Simulation summary

clean NiSi(010) surface (indexed in Pnma with b as the shortest axis), surface Ni atom (bonded to 4 Si, and to 2 C of the adsorbate; 0.2 Å above the adsorbate-free surface's top heavy atom) beside intact adsorbed aniline, surface concentration Γ = 0.89 nm⁻² by PBEsol ΔSCF on r²SCAN+rVV10 geometries (remark: its lab check passed, but had no case like this; the thin slab distorts; the surface is metastable, as it has a lower form; its calibration, in a metal, may not carry over) => EB(Ni 2p3/2) (EF = 0, calibrated to one experimental line) 853.13 eV